Formula	Space group	System	Functional	Result
SnGe2SiO8	Cmm2	-	rigid-ion Morse (force field)	lowest optical phonon frequency at Γ (imaginary shown as negative) 133.1 cm-1
VTaN2	P-6m2	-1.2% (10-10) biaxial strain	DFT (PBE)	c-axis lattice parameter 5.478 Å; crystal density 11.11 g/cm³; average nearest-neighbour interatomic distance 2.117 Å; shortest Ta–neighbor distance in the first coordination shell 2.192 Å; longest Ta–X distance (X = first-shell neighbor) 2.204 Å; perpendicular strain ε⊥ along the (10-10) normal 0.638 %
Al3Cu2Ru5	P2/m	at 20 GPa	DFT (PBEsol)	longest Ru–X distance (X = first-shell neighbor) 2.904 Å; (V − V0)/V0 -7.151 %
Al2GaAs3	P3m1	-1.2% (0001) biaxial strain	PET-MAD-S 1.6+D3(BJ) (machine-learned potential)	average volume per atom 22 Å3/atom